Simulation summary

crystal & symmetry & system & theory & RPA adsorption energy of F [eV] \\
\hline
Ga$_{5}$Zr$_{3}$(001) surface & Cmcm & sites: 1 & RPA, on RPBE's structures & -1.82 \\